compound & space group & system & theory & remark & equilibrium activation energy of diffusion as an interstitial, from its most stable site (Ni-rich) [eV] & equilibrium activation energy of diffusion as an interstitial, from its most stable site (Si-rich) [eV] \\
\hline
Ni3Si & Pm-3m & dissolved Ti, rich limits set by the pure elements or spontaneous vacancies, ignoring other compounds & r2SCAN & not checked against measurements & 6.31 & 5.38 \\